When NaK₂RbBr₄ (P2/m, #10) (lattice fixed to that of RbK₂NaI₄) is calculated with rev-vdW-DF2, the calculated direct gap E_g,dir is 3.531 eV.
When hexagonal antiperovskite Ba₃NSb (P6₃/mmc, #194) is calculated with r2SCAN+SOC, the formation energy from the elements is -1.09 eV atom⁻¹.
When HgCd₂S₂Te (Imm2, #44) is calculated with r²SCAN, the calculated E_gap is 0.46 eV.
When NiCr₄AgTe₈ (F4̄3m, #216) is calculated with GGA-PBEsol, the lowest optical-branch frequency at the BZ center (negative for an imaginary mode) is 61.15 1/cm.
When anti-ThCr2Si2-type BiLa₂O₂ ((001)-plane biaxial strain: +1.6%, cell clamped out of plane) is calculated with r²SCAN, the mean nearest-neighbour (NN) spacing is 2.665 angstrom, the distance from lanthanum to the closest atom in its first coordination shell is 2.390 angstrom and the longest La bond length in the first coordination shell is 2.390 angstrom.
We ran GGA-PBEsol on K2CdThTe2S2 (P2/m) (remark: doubtful: the cell and its end members may not have kept one structure) and found that its ΔE_mix vs. P2/m K₂CdThTe₄ and P2/m K₂CdThS₄ is -10.22 meV/atom.
We ran GGA-PBEsol on CrAu5 (P4/mmm) (remark: not the ground state) and found that its elastic stiffness coefficient c13 is 152.0 GPa, its elastic stiffness coefficient c33 is 174.1 GPa, its elastic stiffness coefficient c44 is 51.80 GPa, its maximum spin magnetic moment on a single atom is 3.256 μ_B, its Hill-averaged Poisson ratio is 0.409 and its isotropic aggregate V_P is 3.399 km s⁻¹.
When NbTa₂VC₄ (Pmmm, #47) is calculated with GGA-PBEsol, the lattice parameter a is 3.097 angstrom, the b is 4.385 angstrom, the c lattice constant is 6.179 angstrom, the volumetric mass density is 10.96 g/cm^3 and the mean nearest-neighbour (NN) spacing is 2.164 angstrom.
We ran GGA-PBEsol on WPtCaO₆ (P312, #149) and found that its static dielectric constant ε_0 is 15.0.
We ran HSE on PbCdSn2Se4 (C2/m) and found that its calculated E_gap is 0.65 eV.
When LiYS2 (R-3m) is calculated with DD-r2SCANH, the calculated E_gap is 3.35 eV.
We ran HSE on TiNa₂TeO₆ (R3, #146) (ε_biax = -1.6% in the (0001) plane) and found that its lattice parameter a is 5.130 angstrom, its c lattice constant is 15.99 angstrom, its volumetric mass density is 4.339 g/cm^3, its mean nearest-neighbour (NN) spacing is 1.978 angstrom, its distance from titanium to the closest atom in its first coordination shell is 1.904 angstrom and its longest Ti bond length in the first coordination shell is 2.010 angstrom.
When SnAgCu (P4/nmm, #129) (lattice fixed to that of CuInSn) is calculated with r²SCAN, the ρλ product along [001] is 12.46 10⁻¹⁶ Ω m².
We ran r2SCAN+D3(BJ)-ATM on GeS₂ (P6₃mc, #186) and found that its calculated direct gap E_g,dir is 1.236 eV.
When Ca2AgIn (P4/mmm) is calculated with GGA-PBEsol, the volume is 25.8 Å³ per atom.
When AlIn₃S₆ (Cm, #8) (under +1.2% shear between [100] and [010]) is calculated with HSE06+D3(BJ) (remark: doubtful: the cells may differ in a second way, such as a distortion that only some of them made, so their differences needn't come from the stated change), the calculated direct gap E_g,dir is 1.845 eV, the ΔE vs. the undeformed cell is -0.558 meV/atom and the shear stress σ_s is 0.123 GPa.
We ran HSE on YSbO3 (R3m) (on the lattice of InSbO3) and found that its calculated direct gap E_g,dir is 4.760 eV.
When Na2YInO4 (P2/m) is calculated with r²SCAN, the volume is 13.1 Å³ per atom.
When BiCa₄Te₂Cl (I4/mmm, #139) is calculated with GGA-PBEsol, the calculated direct gap E_g,dir is 0.940 eV.
We ran GGA-PBEsol on RbNaIn2Br4 (P2/m) and found that its volume is 34.2 Å³ per atom.
When Te₂Se (R3m, #160) ((0001)-plane biaxial strain: -3%, cell clamped out of plane) is calculated with r2SCAN0, the calculated direct gap E_g,dir is 1.711 eV.
We ran GGA-PBEsol on VY₂PO₈ (I4̄m2, #119) and found that its electron effective mass is 1.75 m_0.
We ran GGA-PBEsol on Al₃GaP₃Sb (Pmm2, #25) and found that its bulk modulus B_0 is 76 GPa.
When TiZr₃N₄ (Pmm2, #25) is calculated with SevenNet-0 (machine-learned potential), the volume is 11.7 Å³ per atom.
When CaScCu2Si2 (P-3m1) (on the lattice of CaScCu2Ga2) is calculated with GGA-PBEsol, the ρλ product along [001] is 54.11 10⁻¹⁶ Ω m².
When MoV (Cmmm, #65) is calculated with r2SCAN-L, the formation energy from the elements is -0.10 eV atom⁻¹.
We ran GGA-PBEsol on CoLaH₆ (R3̄m, #166) (ε_biax = -0.5% in the (0001) plane) and found that its static dielectric constant ε_0 is 27.7.
When InSrClBr₂ (P2₁/m, #11) (ε_biax = -2.4% in the (001) plane) is calculated with MACE-MPA-0 (machine-learned potential), the volume is 36.2 Å³ per atom.
When Ag₂PdY₃ (P4/mmm, #123) is calculated with PBEsol+DMFT, the largest lasting magnetic moment of any d shell in the paramagnetic regime is 0.020 μ_B, the highest instantaneous on-site magnetic moment of the d electrons is 0.744 μ_B and the quasiparticle mass renormalization is 1.002.
When Au₅YAs (P4/mmm, #123) is calculated with AM05 (remark: doubtful: it includes the strain energy of another functional's geometry), the formation energy from the elements is -0.26 eV atom⁻¹.
We ran WC on Zn₅Sr (F4̄3m, #216) (remark: doubtful) and found that its density of states within about 0.2 eV of the Fermi energy is 0.448 states/eV per atom.
We ran M06-SX on ScTlF₆ (R3̄, #148) (+3.6% strain applied along the [0001] axis) and found that its calculated direct gap E_g,dir is 6.946 eV.